DFT results

1. Tl3Y2AcTe6 (space group C2/m): HSE06 energy of mixing from AcTlTe2 and YTlTe2 in the R-3m structure 8.898 meV/atom